First-principles data

HHfIr3 [Pm-3m] was studied in DFT-r2SCAN, where its bulk modulus B under hydrostatic conditions equals 296 GPa and its highest Γ-point phonon frequency without LO–TO splitting equals 208 1/cm.